DFT results

Zr3TaN4 [R-3m] by r²SCAN -> optical dielectric constant (real part, 633 nm) -18, ε$_{2}$ at 633 nm 3.1
Sc$_{4}$Ga$_{2}$Al$_{5}$ [P2/m] by r²SCAN -> interband imaginary permittivity ε″ at 3 eV 15, interband imaginary permittivity ε″ at 5 eV 11
V$_{2}$IBr$_{3}$ [C2/m] by r2SCAN+U+rVV10 -> Bader volume averaged over V sites 12.4 Å3, Bader volume averaged over I sites 39.8 Å3, Bader volume averaged over Br sites 34.0 Å3
MnAl$_{2}$Te$_{4}$ [I$\bar{4}$] by r2SCAN+rVV10 -> elastic tensor component C$_{11}$ 47.2 GPa, elastic tensor component C$_{12}$ 22.0 GPa, elastic tensor component C$_{13}$ 27.8 GPa, elastic tensor component C$_{33}$ 49.7 GPa, elastic tensor component C$_{44}$ 25.9 GPa, elastic tensor component C$_{66}$ 21.8 GPa
LiTlHg$_{2}$S$_{4}$ [I$\bar{4}$2m] by r2SCAN+rVV10 -> ratio of bulk modulus to shear modulus 3.60, compressional wave velocity 3.23 km/s, transverse sound velocity 1.45 km/s, average sound speed v$_{avg}$ 1.64 km/s, Θ$_{D}$ 168 K, lower limit of lattice thermal conductivity 0.41 W/(m K)
RbLaPuBr$_{6}$ [P$\bar{3}$1c] by r2SCAN+rVV10 -> electron DOS effective mass 18 mₑ, N$_{c}$ at 300 K 1.9e+21 cm^-3, energy of the next same-spin conduction band above the lowest conduction band 0.00 eV, energy separation to the opposite-spin conduction band minimum 0.12 eV, density-of-states mass m$_{d}$* for holes 25 mₑ, valence band effective density of states N$_{v}$ at 300 K 3.2e+21 cm^-3
LuCmV$_{2}$O$_{8}$ [I$\bar{4}$m2] by r²SCAN -> valence band edge splitting ΔE$_{v}$ between spin channels 0.97 eV, conduction band edge splitting ΔE$_{c}$ between spin channels 0.10 eV
LaY2ScS4 [P2/m] by r²SCAN -> nearest-neighbour Y–S distance 2.71 angstrom, nearest-neighbour Sc–S distance 2.72 angstrom, nearest-neighbour La–S distance 2.85 angstrom
Mg$_{8}$Au$_{2}$Ga [Immm] by r²SCAN -> optical dielectric constant (real part, 633 nm) -12, ε$_{2}$ at 633 nm 30
CaMg9Al3 [C2/m] by r²SCAN -> DOS at E$_{F}$ 0.40 per eV per atom
ZrPtZn [Cmcm] by r²SCAN -> principal EFG component V$_{zz}$ at the Zr site 2.75 ×10²¹ V/m², asymmetry parameter of the electric field gradient at Zr 0.21, magnitude of C$_{Q}$(Zr) 11.7 MHz, highest nuclear quadrupole resonance frequency of zirconium 3.48 MHz, principal EFG component V$_{zz}$ at the Zn site 6.83 ×10²¹ V/m², asymmetry parameter of the electric field gradient at Zn 0.30
La$_{2}$CuAu$_{3}$Al$_{4}$ [P$\bar{4}$m2] by r²SCAN -> interband imaginary permittivity ε″ at 0.5 eV 61, interband imaginary permittivity ε″ at 0.75 eV 36, interband imaginary permittivity ε″ at 1 eV 32, interband imaginary permittivity ε″ at 1.25 eV 23, interband imaginary permittivity ε″ at 1.5 eV 17, interband imaginary permittivity ε″ at 2 eV 11
SrZrSb [P4/nmm] by r2SCAN+rVV10 -> total DOS at the Fermi energy calculated with SOC 0.33 per eV per atom
calcioaravaipaite (Ca$_{2}$PbAlF$_{9}$) by r2SCAN+rVV10 -> ratio of bulk modulus to shear modulus 2.07, compressional wave velocity 4.89 km/s, transverse sound velocity 2.65 km/s, average sound speed v$_{avg}$ 2.96 km/s, Θ$_{D}$ 375 K, lower limit of lattice thermal conductivity 1.0 W/(m K)
Ca$_{2}$Pt$_{2}$In$_{3}$Ga [Cm] by r²SCAN -> nearest-neighbour Pt–Ga distance 2.63 angstrom, nearest-neighbour Pt–In distance 2.73 angstrom, nearest-neighbour Ca–Pt distance 2.90 angstrom
CuAg$_{7}$Zn$_{4}$ [P$\bar{1}$] by r²SCAN -> calculated bandgap 0.0 eV
Pd$_{2}$BiTe [P$\bar{6}$m2] by r²SCAN -> bulk modulus B$_{0}$ 102 GPa
YScAl$_{2}$ [P4/mmm] by r²SCAN -> principal EFG component V$_{zz}$ at the Y site -0.74 ×10²¹ V/m², asymmetry parameter of the electric field gradient at Y 0.00, principal EFG component V$_{zz}$ at the Sc site 0.57 ×10²¹ V/m², asymmetry parameter of the electric field gradient at Sc 0.00, magnitude of C$_{Q}$(Sc) 3.02 MHz, highest nuclear quadrupole resonance frequency of scandium 0.646 MHz
CaPtIn [Pnma] by r²SCAN -> reflectance trough wavelength 560 nm, reflectance at the dip 46 %
Hf6ZnSn2 [P-62m] by r²SCAN -> bulk modulus B$_{0}$ 122 GPa
Cs2MnF6 [Fm-3m] by r2SCAN+U -> valence band edge splitting ΔE$_{v}$ between spin channels 0.42 eV, conduction band edge splitting ΔE$_{c}$ between spin channels 0.68 eV
TcTeS [F$\bar{4}$3m] by r²SCAN -> E$_{form}$ -0.6 eV/atom
CaLaFeMoO$_{6}$ [Pc] by r2SCAN+U -> principal EFG component V$_{zz}$ at the Ca site -2.03 ×10²¹ V/m², asymmetry parameter of the electric field gradient at Ca 0.31, magnitude of C$_{Q}$(Ca) 2.01 MHz, highest nuclear quadrupole resonance frequency of calcium 0.426 MHz, principal EFG component V$_{zz}$ at the La site -10.2 ×10²¹ V/m², asymmetry parameter of the electric field gradient at La 0.66
Ni$_{2}$Pt$_{3}$Ge [Cmmm] by r²SCAN -> nearest-neighbour Ni–Pt distance 2.54 angstrom, nearest-neighbour Pt–Ge distance 2.57 angstrom, nearest-neighbour Ni–Ge distance 2.58 angstrom